Simulation summary

[HSE06] H interstitial near the SiO2/4H-SiC(1-100) interface, 1.8 Å into the 4H-SiC from interface 2, bonded to 1 Si at charge +1, bonded to 1 Si at charge -1 (remark: one site in one model; includes a wider rearrangement of the stack; involves a charge that breaks a bond of the interface's own; the defect moves or rebonds away from this site; this method missed its lab check; includes rebonding): ε_vert(0 → +1) − E_VBM of 4H-SiC = -0.19 eV, Franck-Condon relaxation energy in charge state +1 after the vertical transition from 0 = 1.10 eV, ΔQ = (Σ mi ΔR_i²)^½ between charge states +1 and 0 = 5.3 amu^½ Å